crystal  case  theory  remark  Hf 4f7/2 core-level binding energy (CLBE, from the surface's pre-adsorption vacuum level, aligned to one measured peak) [eV]
clean (-111)-oriented monoclinic HfO<sub>2</sub> surface  surface Hf atom (bonded to 6 O and H, and to C of the adsorbate; 1.5 Å below the adsorbate-free surface's top heavy atom) beside intact adsorbed Hf(NEtMe)4, adsorbed at a surface density of 0.76 × 10¹⁴ per cm²  r2SCAN ΔSCF on r2SCAN+rVV10 geometries  its lab check passed, but had no case like this; its calibration, in a metal, may not carry over; less sure for a transition metal in a compound  21.54